First-principles data

La2Al3LuO9 in P3m1 by DFT-r2SCAN → electron effective mass m* 0.49 mₑ
ordered Ca0.5Sr0.5O2 in C2/m, at 12 GPa by DFT-HSE06 → electron effective mass m* 0.60 mₑ
Ge5Se2I6 in C2/m by rev-vdW-DF2 → electron effective mass m* 0.42 mₑ
C8H18As2O4 in C2/m by rVV10 → electron effective mass m* 4.20 mₑ
Cd4ScAlO7 in P6_3/mmc, on the lattice of Zn4ScAlO7 by DFT-PBEsol → electron effective mass m* 0.25 mₑ
Hf2SnS2Se4 in P3m1, at 1 GPa by DFT (LDA) (remark: doubtful: the gap is so narrow that the bands may be inverted) → electron effective mass m* 0.40 mₑ
dry ice (CO2) by LAK → electron effective mass m* 0.68 mₑ
ScIn2B2N5 in R3m by DFT-r2SCAN → electron effective mass m* 0.24 mₑ